crystal, space group, system, theory, remark, result, observed
MoVPt2Te8, P2, -, rev-vdW-DF2, -, average volume per atom 25.8 Å³/atom, -
YPdAu4, F-43m, -, SevenNet-0 (machine-learned potential), without LO-TO splitting, highest-frequency Γ mode without LO–TO splitting 220 cm-1, -
RbKPb2As2, P3m1, -, r²SCAN, -, hole conductivity effective mass (directional harmonic mean) 0.412 m0, -
Sn2TaTe6, C2/m, -, LDA, -, theoretical band gap 0.00 eV, -
Al2GaP2As, I4mm, -, LDA, -, D(E) averaged from about 0.2 eV below to about 0.2 eV above EF 0.436 states/eV per atom, -
TaCo, Pm-3m, -, EAM (force field), not the ground state, average volume per atom 14.1 Å³/atom, -
Pd2CuSn, Pmmn, -, WC, -, theoretical band gap 0.00 eV, -
Mn3AlB4, Pmmm, (001) plane strained biaxially by +2%, PBEsol+DMFT, -, largest long-lived d-shell local moment in the paramagnetic state 1.373 μ_B; maximum equal-time d-shell moment 2.235 μ_B, -
C (carbon), C2/m, -, r2SCANh, -, theoretical band gap 4.57 eV, "C (diamond, Fd-3m): band gap 5.4 eV (300 K)"
WSO6, Cmmm, -, r²SCAN, doubtful, hole conductivity effective mass (directional harmonic mean) 2.509 m0, -
ordered Hf0.5Zr0.5N, C2/m, -, GGA-PBEsol, -, average volume per atom 11.6 Å³/atom, -
Pd2CuIn, P4/mmm, "(110) in-plane biaxial strain of +2%, no out-of-plane cell relaxation", TM, doubtful, mean Fermi velocity ⟨vF⟩ 5.728 10⁵ m/s, -